crystal  symmetry  case  functional  distance from the Pt atom to its nearest neighbour, As (charge +1) [Å]  distance from the Pt atom to its nearest neighbour, As (charge 0) [Å]
zinc-blende InAs  F-43m  interstitial Pt  DD-RSH-CAM  2.51  2.55